First-principles data

Ti substituting for Cd in Cu2CdSnTe4 in I-42m (1 in 4) was studied in DFT (r2SCAN) (remark: doubtful: the moment doesn't fit the electron count, so bands are partly filled on this k-mesh), where its total magnetic moment per cell equals 0.518 μB and its maximum atom-resolved spin moment equals 0.680 μB.